Relaxed structures from a DFT study of interstitial H near the interface of nitrided SiO2 on 4H-SiC(11-20)

They can include metastable forms and reference structures, such as a clean host or a free molecule. Learned potentials proposed many of the starting structures, and made any amorphous part.

A periodic cell (C68H5N12O60Si107, charge -1), relaxed in r2SCAN:
252
Lattice="10.6618 0 0 0 10.0772 0 0.2082 1.0451 27.3764" pbc="T T T"
Si 2.633 0.169 0.603
C 2.719 2.131 0.564
Si 0.943 2.881 0.64
Si 8.011 0.402 0.733
Si 9.945 5.386 0.683
Si 6.193 7.816 0.715
C 6.298 9.69 0.705
Si 6.261 2.854 0.786
Si 4.582 5.287 0.782
Si 0.935 7.84 0.776
N 7.847 2.153 0.911
N 0.871 4.644 0.854
N 6.207 4.607 0.898
N 4.618 7.039 0.908
N 10.007 7.137 0.899
N 1.002 9.604 0.851
C 0.036 2.128 2.134
C 8.929 4.669 2.124
C 3.614 9.659 2.131
Si 0.072 0.238 2.175
Si 5.371 0.264 2.205
C 5.342 2.147 2.247
Si 3.577 2.745 2.207
Si 8.906 2.778 2.18
C 3.578 4.642 2.222
Si 1.814 5.273 2.208
Si 7.159 5.285 2.202
C 1.87 7.154 2.224
C 7.201 7.172 2.153
Si 3.641 7.753 2.214
Si 8.976 7.799 2.184
C 8.958 9.701 2.159
Si 2.715 0.219 3.718
Si 8.065 0.249 3.74
C 2.688 2.119 3.729
Si 0.913 2.753 3.728
C 0.93 4.646 3.75
Si 9.816 5.284 3.732
Si 6.294 7.8 3.739
C 0.934 9.688 3.742
C 6.282 9.692 3.73
C 8.059 2.152 3.751
Si 6.266 2.768 3.768
C 6.28 4.662 3.76
Si 4.489 5.275 3.768
C 4.513 7.176 3.769
C 9.825 7.185 3.751
Si 0.953 7.794 3.761
Si 0.056 0.24 5.29
Si 5.389 0.24 5.279
C 0.045 2.135 5.277
C 5.376 2.136 5.29
Si 3.594 2.752 5.283
Si 8.933 2.763 5.296
C 3.599 4.642 5.292
C 8.934 4.653 5.276
Si 1.821 5.274 5.293
Si 7.159 5.284 5.297
C 1.836 7.171 5.291
C 7.17 7.179 5.277
Si 3.615 7.797 5.298
Si 8.945 7.801 5.292
C 3.609 9.687 5.267
C 8.94 9.69 5.279
C 2.711 2.134 6.822
C 8.043 2.14 6.829
Si 0.935 2.758 6.825
Si 6.265 2.763 6.831
C 0.937 4.647 6.825
C 6.27 4.652 6.828
Si 4.492 5.277 6.835
Si 9.825 5.282 6.828
C 4.498 7.174 6.83
C 9.831 7.176 6.822
Si 0.945 7.797 6.832
Si 6.276 7.8 6.821
C 0.942 9.687 6.828
C 6.272 9.689 6.814
Si 2.717 10.318 6.823
Si 8.05 10.322 6.826
C 7.166 7.177 8.348
C 5.376 2.139 8.356
C 10.709 2.134 8.359
Si 3.599 2.76 8.374
Si 8.932 2.763 8.376
C 3.603 4.649 8.364
C 8.937 4.651 8.362
Si 1.825 5.278 8.371
Si 7.162 5.282 8.37
C 1.834 7.173 8.358
Si 3.608 7.799 8.374
Si 8.943 7.798 8.365
C 3.605 9.689 8.36
C 8.939 9.689 8.358
Si 5.382 10.322 8.357
Si 10.716 10.317 8.379
C 2.707 2.135 9.914
C 8.04 2.143 9.91
Si 0.927 2.756 9.911
Si 6.264 2.768 9.898
C 0.935 4.644 9.898
C 6.273 4.655 9.9
Si 4.498 5.281 9.907
Si 9.818 5.275 9.925
C 4.503 7.179 9.904
C 9.833 7.173 9.889
Si 0.95 7.79 9.906
Si 6.28 7.801 9.892
C 0.943 9.682 9.923
C 6.273 9.691 9.879
Si 2.717 10.316 9.917
Si 8.051 10.328 9.904
C 5.378 2.148 11.421
C 10.698 2.122 11.436
C 3.62 4.656 11.432
Si 1.831 5.256 11.445
C 1.843 7.168 11.425
C 7.168 7.184 11.411
Si 8.951 7.81 11.427
C 8.931 9.699 11.433
Si 5.394 10.323 11.418
Si 3.59 2.766 11.465
Si 8.92 2.764 11.473
C 8.936 4.653 11.468
Si 7.163 5.285 11.451
Si 3.623 7.794 11.458
C 3.607 9.693 11.456
Si 10.709 10.308 11.479
C 9.859 7.207 12.944
C 2.669 2.137 13.042
C 8.012 2.123 13.032
Si 0.892 2.716 13.005
Si 6.251 2.777 12.982
C 0.955 4.586 12.96
C 6.263 4.663 13.016
Si 4.474 5.285 13.01
Si 9.884 5.312 13.046
C 4.55 7.17 13.012
Si 0.984 7.787 12.993
Si 6.315 7.791 12.979
C 6.288 9.69 12.952
Si 2.702 10.336 13.011
Si 8.063 10.304 13.007
C 0.947 9.679 13.077
N 10.566 2.001 14.313
N 5.222 2.144 14.254
N 3.491 4.63 14.312
N 2.019 7.112 14.257
N 7.308 7.137 14.276
N 8.995 9.596 14.348
H 10.767 6.047 14.446
Si 5.342 10.461 14.368
Si 8.977 2.762 14.541
Si 3.642 2.892 14.473
Si 1.817 5.361 14.464
Si 7.252 5.369 14.475
Si 3.591 7.816 14.481
Si 8.92 7.828 14.465
C 3.651 9.684 14.482
C 8.967 4.628 14.562
Si 10.586 10.335 14.557
H 3.139 10.041 15.386
O 6.339 10.119 15.586
H 8.412 2.214 15.795
O 6.427 4.938 15.802
Si 10.135 5.544 15.793
O 9.564 7.163 15.817
O 1.096 4.96 15.904
O 4.197 7.33 15.912
O 3.16 2.52 16.007
O 0.436 9.9 16.078
O 4.152 4.696 17.156
Si 5.737 5.058 17.231
Si 6.399 10.021 17.164
O 9.63 5.107 17.333
Si 3.335 3.329 17.416
Si 4.646 7.6 17.434
O 5.146 9.125 17.643
O 7.78 9.341 17.587
Si 0.527 9.974 17.706
O 6.431 1.413 17.787
O 5.845 6.571 17.785
O 0.38 1.444 18.122
O 1.927 3.563 18.136
O 6.417 4.007 18.25
O 1.952 9.44 18.265
O 4.233 2.502 18.506
O 3.432 7.344 18.472
O 10.086 9.147 18.58
Si 5.838 2.574 18.708
Si 9.907 5.048 18.9
Si 0.927 2.661 19.012
Si 8.53 9.286 19.005
O 0.475 6.044 19.31
Si 2.742 8.516 19.337
O 10.312 3.559 19.418
O 8.642 5.514 19.833
O 7.886 8.042 19.808
O 8.27 10.595 19.944
O 3.936 9.331 20.064
O 6.312 2.343 20.226
O 1.766 2.131 20.294
O 1.793 7.919 20.512
Si 0.673 6.782 20.731
Si 8.446 6.852 20.732
Si 7.21 1.213 20.954
O 9.907 7.384 21.225
Si 4.558 9.792 21.471
O 6.142 10.163 21.459
Si 2.331 1.824 21.753
O 3.734 1.044 21.855
O 1.054 5.716 21.906
O 7.477 6.596 22
O 8.063 1.96 22.122
O 1.169 0.956 22.491
O 4.309 8.595 22.535
O 2.626 3.16 22.631
O 9.682 4.127 22.646
O 7.002 4.209 22.947
Si 8.333 3.276 23.034
Si 0.187 5.163 23.159
Si 6.851 5.794 23.271
O 5.316 6.312 23.54
Si 4.949 7.887 23.831
O 10.192 6.377 23.976
O 6.403 8.536 24.051
Si 1.023 10.834 24.084
Si 2.305 3.387 24.199
O 1.195 4.542 24.254
O 1.915 9.58 24.536
O 10.136 10.706 24.457
O 8.599 2.787 24.566
O 7.699 5.991 24.65
O 1.644 2.054 24.834
O 7.559 10.528 25.022
O 3.595 3.744 25.09
Si 9.103 6.664 25.112
O 4.02 8.221 25.132
O 8.889 8.264 25.058
Si 8.897 1.334 25.199
Si 7.432 8.937 25.2
Si 2.861 9.166 25.777
Si 4.038 3.993 26.621
O 9.533 6.124 26.578
O 6.898 8.401 26.622
O 3.399 10.488 26.619
O 9.168 1.323 26.786
O 5.592 3.475 26.831
H 0.409 3.617 26.781
O 4.109 5.622 26.846
O 1.898 8.363 26.803
H 5.968 11.082 27.19

A periodic cell (C68H5N12O60Si107, charge -1), relaxed in r2SCAN:
252
Lattice="10.6618 0 0 0 10.0772 0 0.2082 1.0451 27.3764" pbc="T T T"
Si 2.632 0.178 0.598
C 2.721 2.138 0.557
Si 0.946 2.888 0.635
Si 8.014 0.407 0.725
Si 9.95 5.393 0.676
Si 6.198 7.821 0.71
C 6.301 9.695 0.696
Si 6.264 2.86 0.779
N 0.875 4.651 0.849
Si 4.585 5.293 0.774
Si 0.932 7.849 0.771
N 1.002 9.612 0.847
N 7.85 2.158 0.902
N 6.21 4.613 0.891
N 4.622 7.046 0.9
N 10.006 7.143 0.893
C 0.038 2.135 2.128
C 8.932 4.675 2.116
C 7.203 7.178 2.149
C 3.616 9.666 2.123
Si 0.073 0.246 2.171
Si 5.374 0.27 2.197
C 5.345 2.153 2.239
Si 3.58 2.752 2.2
Si 8.908 2.784 2.173
C 3.58 4.649 2.214
Si 1.817 5.28 2.204
Si 7.162 5.29 2.195
C 1.872 7.161 2.217
Si 3.644 7.76 2.206
Si 8.977 7.805 2.18
C 8.96 9.707 2.152
Si 2.716 0.226 3.711
Si 8.067 0.255 3.734
C 2.691 2.125 3.721
C 8.061 2.158 3.744
Si 0.915 2.759 3.724
C 0.932 4.652 3.746
Si 9.819 5.29 3.726
C 9.828 7.191 3.745
Si 6.296 7.806 3.732
C 0.935 9.694 3.737
C 6.283 9.698 3.722
Si 6.268 2.774 3.761
C 6.283 4.668 3.752
Si 4.491 5.281 3.76
C 4.514 7.183 3.76
Si 0.955 7.801 3.757
Si 0.058 0.246 5.286
Si 5.391 0.246 5.271
C 0.047 2.141 5.272
C 5.378 2.142 5.281
Si 3.596 2.758 5.275
Si 8.936 2.769 5.289
C 3.601 4.648 5.282
C 8.937 4.659 5.269
Si 1.823 5.28 5.291
Si 7.162 5.29 5.288
C 1.838 7.178 5.286
C 7.173 7.184 5.269
Si 3.617 7.804 5.291
Si 8.948 7.807 5.287
C 3.611 9.693 5.258
C 8.943 9.696 5.272
C 2.713 2.14 6.813
C 8.046 2.145 6.822
Si 0.937 2.764 6.823
Si 6.268 2.768 6.822
C 0.94 4.653 6.826
C 6.272 4.657 6.817
Si 4.493 5.283 6.823
Si 9.829 5.287 6.822
C 4.5 7.18 6.821
C 9.833 7.181 6.818
Si 0.948 7.803 6.829
Si 6.277 7.806 6.812
C 0.944 9.692 6.824
C 6.275 9.694 6.805
Si 2.719 10.323 6.815
Si 8.053 10.327 6.82
C 5.378 2.143 8.345
C 3.604 4.654 8.348
C 7.169 7.181 8.337
Si 5.384 10.327 8.348
C 10.712 2.141 8.358
Si 3.6 2.766 8.365
Si 8.936 2.766 8.37
C 8.939 4.654 8.355
Si 1.827 5.283 8.378
Si 7.163 5.287 8.358
C 1.836 7.18 8.357
Si 3.611 7.805 8.366
Si 8.946 7.803 8.361
C 3.607 9.695 8.351
C 8.942 9.693 8.352
Si 10.719 10.324 8.377
C 2.708 2.14 9.902
C 8.043 2.143 9.903
Si 0.931 2.766 9.916
Si 6.264 2.771 9.887
C 0.941 4.653 9.915
C 6.272 4.658 9.883
Si 4.491 5.287 9.889
Si 9.83 5.278 9.91
C 4.505 7.185 9.894
C 9.837 7.175 9.888
Si 0.954 7.797 9.909
Si 6.282 7.806 9.879
C 0.944 9.69 9.92
C 6.276 9.694 9.87
Si 2.718 10.323 9.908
Si 8.055 10.325 9.899
C 5.374 2.151 11.406
C 3.608 4.663 11.402
C 8.938 4.651 11.447
Si 7.163 5.289 11.425
C 1.84 7.178 11.43
C 7.177 7.187 11.397
Si 3.617 7.8 11.449
Si 8.966 7.8 11.434
C 3.604 9.699 11.444
C 8.942 9.695 11.431
Si 5.388 10.329 11.405
C 10.711 2.143 11.45
Si 3.583 2.776 11.454
Si 8.93 2.759 11.461
Si 1.823 5.267 11.499
Si 10.72 10.323 11.483
Si 6.294 7.799 12.949
C 6.29 9.692 12.932
C 2.669 2.143 13.03
C 8.015 2.125 13.016
Si 0.902 2.768 13.041
Si 6.252 2.774 12.959
C 6.257 4.663 12.964
Si 4.475 5.277 12.962
Si 9.873 5.28 12.993
C 4.536 7.174 12.993
C 9.88 7.176 12.974
Si 0.997 7.786 13.006
Si 2.696 10.347 12.999
Si 8.063 10.303 12.993
C 0.966 4.652 13.071
C 0.94 9.685 13.073
N 5.255 2.125 14.241
N 3.588 4.574 14.238
N 7.283 7.142 14.242
N 10.555 2.012 14.325
N 1.998 7.175 14.293
N 8.989 9.588 14.337
Si 3.683 2.886 14.438
Si 7.189 5.379 14.414
Si 8.891 7.824 14.429
Si 5.354 10.452 14.356
Si 8.965 2.771 14.522
C 8.901 4.665 14.511
Si 3.591 7.842 14.475
C 3.656 9.706 14.463
Si 10.582 10.339 14.549
Si 1.975 5.45 14.796
H 3.15 10.061 15.371
O 6.341 10.084 15.577
O 0.623 5.069 15.74
H 8.38 2.262 15.783
O 6.459 4.929 15.789
O 9.501 7.121 15.78
Si 9.769 5.494 15.928
O 4.327 7.402 15.865
O 3.176 2.545 15.981
H 2.666 5.679 16.069
O 0.42 9.888 16.07
O 4.24 4.664 17.2
Si 5.808 5.043 17.238
Si 6.436 10.013 17.154
Si 3.375 3.325 17.399
O 9.285 5.082 17.436
Si 4.713 7.598 17.41
O 7.829 9.347 17.568
O 5.208 9.116 17.689
Si 0.547 9.964 17.692
O 6.472 1.414 17.758
O 5.908 6.563 17.773
O 0.43 1.438 18.103
O 1.943 3.585 18.083
O 1.974 9.412 18.228
O 6.482 3.984 18.258
O 3.474 7.322 18.417
O 4.255 2.472 18.486
O 10.114 9.15 18.592
Si 5.862 2.557 18.692
Si 0.952 2.677 18.975
Si 9.777 5.006 18.964
Si 8.552 9.268 19
O 0.345 6.039 19.256
Si 2.758 8.472 19.29
O 10.3 3.531 19.373
O 7.903 7.997 19.767
O 8.588 5.446 19.991
O 8.273 10.557 19.96
O 3.924 9.283 20.059
O 6.31 2.306 20.213
O 1.785 2.182 20.274
O 1.789 7.848 20.434
Si 0.632 6.761 20.679
Si 8.426 6.862 20.778
Si 7.201 1.181 20.955
O 9.9 7.403 21.223
Si 4.546 9.766 21.457
O 6.133 10.128 21.451
Si 2.345 1.837 21.729
O 3.734 1.033 21.813
O 1.008 5.678 21.839
O 8.034 1.945 22.127
O 7.459 6.665 22.055
O 1.174 0.979 22.466
O 4.29 8.586 22.538
O 2.663 3.16 22.617
O 9.686 4.08 22.637
O 7.007 4.231 22.923
Si 8.315 3.268 23.026
Si 0.176 5.143 23.124
Si 6.837 5.805 23.292
O 5.298 6.308 23.559
Si 4.932 7.887 23.839
O 10.163 6.348 23.941
O 6.384 8.536 24.061
Si 1.02 10.856 24.061
Si 2.32 3.4 24.178
O 1.217 4.562 24.21
O 10.131 10.732 24.43
O 1.906 9.6 24.522
O 8.563 2.791 24.564
O 7.683 5.981 24.674
O 1.64 2.075 24.811
O 8.888 8.254 25.028
O 7.561 10.521 25.013
O 3.601 3.752 25.083
Si 9.1 6.653 25.099
O 4 8.226 25.133
Si 8.889 1.34 25.189
Si 7.434 8.931 25.194
Si 2.846 9.181 25.767
Si 4.041 4 26.615
O 9.551 6.13 26.564
O 6.919 8.399 26.623
O 3.391 10.5 26.609
O 9.168 1.325 26.774
O 5.594 3.481 26.823
H 0.412 3.626 26.774
O 4.111 5.628 26.838
O 1.883 8.376 26.79
H 5.97 11.086 27.182

A periodic cell (C68H5N12O60Si107, net moment 1 μB), relaxed in r2SCAN:
252
Lattice="10.6618 0 0 0 10.0772 0 0.2082 1.0451 27.3764" pbc="T T T"
C 2.729 2.137 0.547
Si 2.634 0.173 0.59
Si 0.955 2.892 0.621
Si 8.021 0.406 0.726
Si 9.957 5.392 0.691
Si 6.215 7.822 0.711
C 6.308 9.696 0.687
Si 6.276 2.864 0.766
N 0.884 4.653 0.846
Si 4.597 5.297 0.764
Si 0.928 7.85 0.781
N 1.003 9.613 0.842
N 7.861 2.159 0.891
N 6.221 4.617 0.885
N 4.638 7.049 0.897
N 10.005 7.144 0.899
C 0.044 2.141 2.115
C 8.938 4.679 2.122
C 3.621 9.673 2.116
Si 0.075 0.253 2.158
Si 5.378 0.277 2.183
C 5.353 2.16 2.227
Si 3.588 2.758 2.184
Si 8.916 2.79 2.161
C 3.589 4.656 2.205
Si 1.827 5.287 2.192
Si 7.17 5.298 2.188
C 1.88 7.168 2.218
C 7.209 7.185 2.156
Si 3.652 7.768 2.195
Si 8.98 7.813 2.178
C 8.963 9.713 2.156
Si 2.722 0.238 3.693
Si 8.069 0.267 3.722
C 2.697 2.137 3.708
C 8.065 2.169 3.733
Si 0.922 2.771 3.701
Si 6.274 2.785 3.745
C 0.939 4.663 3.733
C 6.288 4.678 3.745
Si 4.499 5.293 3.745
Si 9.826 5.301 3.716
C 9.836 7.202 3.74
Si 0.962 7.813 3.744
Si 6.301 7.817 3.724
C 0.942 9.706 3.722
C 6.287 9.71 3.713
C 4.521 7.193 3.752
C 3.617 9.708 5.244
Si 0.061 0.263 5.257
Si 5.395 0.263 5.253
C 0.051 2.156 5.251
C 5.382 2.157 5.269
Si 3.602 2.775 5.253
Si 8.94 2.785 5.268
C 3.607 4.664 5.271
C 8.941 4.674 5.258
Si 1.831 5.296 5.265
Si 7.167 5.306 5.274
C 1.847 7.193 5.272
C 7.179 7.2 5.263
Si 3.623 7.82 5.272
Si 8.952 7.824 5.269
C 8.947 9.712 5.26
Si 2.724 0.267 6.787
Si 8.055 0.271 6.794
C 2.717 2.16 6.795
C 8.048 2.165 6.804
Si 0.942 2.785 6.787
Si 6.271 2.789 6.802
C 0.944 4.673 6.8
C 6.276 4.677 6.809
Si 4.5 5.304 6.804
Si 9.833 5.308 6.796
C 4.508 7.2 6.807
C 9.84 7.202 6.801
Si 0.954 7.825 6.797
Si 6.283 7.827 6.795
C 0.95 9.713 6.794
C 6.279 9.715 6.792
C 5.381 2.169 8.332
C 10.713 2.165 8.322
Si 3.606 2.791 8.336
Si 8.937 2.791 8.338
C 3.609 4.679 8.337
C 8.94 4.679 8.334
Si 1.833 5.31 8.33
Si 7.166 5.314 8.34
C 1.844 7.203 8.324
C 7.174 7.207 8.328
Si 3.619 7.83 8.338
Si 8.949 7.83 8.329
C 3.614 9.719 8.329
C 8.946 9.719 8.328
Si 10.722 10.349 8.327
Si 5.389 10.352 8.325
C 2.713 2.171 9.878
C 8.042 2.172 9.878
Si 0.934 2.792 9.859
Si 6.267 2.799 9.866
C 0.94 4.68 9.863
C 6.274 4.688 9.877
Si 4.501 5.317 9.87
Si 9.825 5.311 9.87
C 4.515 7.213 9.875
C 9.842 7.207 9.859
Si 0.959 7.831 9.852
Si 6.289 7.837 9.861
C 0.951 9.719 9.862
C 6.281 9.725 9.857
Si 2.726 10.352 9.87
Si 8.055 10.356 9.863
C 5.382 2.187 11.398
C 10.705 2.172 11.386
Si 3.595 2.804 11.419
Si 8.92 2.787 11.425
C 3.62 4.696 11.405
C 8.922 4.681 11.416
Si 1.837 5.312 11.389
Si 7.149 5.325 11.418
C 1.857 7.213 11.37
C 7.178 7.223 11.394
Si 3.636 7.838 11.415
Si 8.964 7.843 11.387
C 3.621 9.734 11.414
C 8.941 9.735 11.398
Si 5.4 10.363 11.39
Si 10.722 10.352 11.399
Si 0.897 2.786 12.942
C 0.93 4.681 12.934
Si 9.839 5.331 12.92
C 9.89 7.216 12.912
Si 0.999 7.832 12.915
C 0.965 9.719 12.949
C 6.29 9.736 12.938
C 2.669 2.188 12.991
C 8.014 2.172 13.003
Si 6.246 2.809 12.958
C 6.26 4.702 13.003
Si 4.476 5.329 12.971
C 4.551 7.213 12.987
Si 6.319 7.841 12.953
Si 8.063 10.345 12.964
Si 2.716 10.38 12.953
N 10.568 2.095 14.232
N 5.232 2.174 14.246
N 2.004 7.152 14.197
N 3.485 4.66 14.284
N 7.327 7.186 14.256
N 9.009 9.626 14.287
Si 3.639 2.901 14.43
Si 1.879 5.414 14.373
Si 3.58 7.868 14.446
Si 8.94 7.873 14.378
C 3.645 9.732 14.449
Si 10.62 10.406 14.415
Si 5.361 10.485 14.383
Si 8.989 2.825 14.49
C 8.984 4.731 14.514
Si 7.221 5.429 14.462
H 3.108 10.078 15.343
O 6.354 10.112 15.609
O 0.912 5.202 15.695
O 9.691 7.193 15.699
H 8.435 2.318 15.765
O 6.437 5.002 15.818
O 3.117 2.513 15.938
Si 9.975 5.554 15.87
O 4.184 7.354 15.865
H 0.333 8.352 16.56
O 0.964 9.009 16.888
O 4.09 4.654 17.105
Si 5.666 5.054 17.228
Si 6.416 9.99 17.199
Si 3.284 3.277 17.373
O 9.492 5.159 17.358
Si 4.556 7.629 17.41
O 5.119 9.129 17.638
O 7.779 9.289 17.704
O 6.428 1.391 17.809
O 5.709 6.558 17.81
O 1.827 3.484 18.014
O 0.446 1.253 18.168
O 6.336 3.985 18.238
O 3.248 7.412 18.335
Si 0.67 9.738 18.298
O 4.176 2.452 18.459
Si 5.78 2.541 18.714
Si 9.806 4.973 18.93
Si 0.861 2.596 18.964
O 10.041 9.057 19
O 10.162 3.428 19.234
Si 8.45 9.243 19.181
O 1.988 9.576 19.219
O 0.43 5.885 19.336
Si 2.865 8.286 19.635
O 8.568 5.455 19.865
O 7.821 7.994 19.981
O 8.153 10.594 20.015
O 6.201 2.311 20.248
O 1.64 2.295 20.339
O 4.275 8.744 20.265
O 1.973 7.473 20.709
Si 0.683 6.528 20.805
Si 8.432 6.768 20.828
Si 7.111 1.219 21.029
O 9.94 7.208 21.28
O 3.631 0.867 21.451
Si 4.588 9.659 21.552
O 6.119 10.161 21.622
Si 2.317 1.754 21.683
O 0.995 5.4 21.916
O 7.477 6.494 22.092
O 7.964 1.948 22.185
O 1.202 0.878 22.481
O 2.785 2.98 22.648
O 9.549 4.061 22.668
O 4.241 8.705 22.801
Si 8.222 3.233 23.124
O 6.882 4.149 23.071
Si 10.789 4.972 23.206
Si 6.803 5.743 23.366
O 5.279 6.296 23.612
O 10.229 6.229 24.027
Si 4.952 7.865 23.97
O 6.435 8.461 24.111
Si 1.082 10.74 24.08
Si 2.373 3.251 24.188
O 1.138 4.274 24.235
O 1.934 9.456 24.53
O 10.191 10.708 24.463
O 8.567 2.749 24.634
O 7.698 5.934 24.714
O 1.795 1.897 24.847
O 8.946 8.195 25.022
O 7.622 10.466 25.018
O 3.613 3.748 25.077
Si 9.124 6.592 25.128
Si 8.938 1.295 25.219
Si 7.501 8.882 25.217
O 4.062 8.159 25.295
Si 2.865 9.123 25.814
Si 4.052 3.997 26.608
O 9.538 6.091 26.606
O 3.395 10.462 26.628
O 6.995 8.374 26.658
O 9.204 1.287 26.804
O 5.606 3.482 26.814
H 0.423 3.624 26.761
O 4.122 5.624 26.834
O 1.876 8.34 26.823
H 5.982 11.083 27.169
